RPBE//rev-vdW-DF2 gives Ir(CH2CHCH2)2(CH2CHCH) on the Al/Ir-terminated (110) surface of IrAl (remark: the same calculation in rev-vdW-DF2 missed its lab check) a formation energy relative to Ir(s), CH4(g) and H2(g) of 11.22 eV.
optB88-vdW//rev-vdW-DF2 gives adsorbed NH on Co(0001) (remark: the same calculation in rev-vdW-DF2 missed its lab check) a formation energy relative to NH3(g) and H2(g) of -0.36 eV.